Calculated properties

crystal  case  theory  remark  s-projected atomic spin population (PAW sphere) [electrons]
amorphous InGaZnO4  H atom (neighbours Zn at 1.70 Å (which has 3 O), Zn at 1.73 Å (3 O); nearest O at 2.63 and 2.65 Å) with the most spin in its sphere at interstitial H (charge 0; as H on metal; nearest metals Zn at 1.7 Å, Zn at 1.7 Å, Ga at 3.1 Å, Ga at 3.2 Å and Zn at 3.4 Å)  HSE06 on r2SCAN geometries  a learned potential made the glass; the structure isn't a minimum in HSE06; this form is never the stable one in HSE06  0.158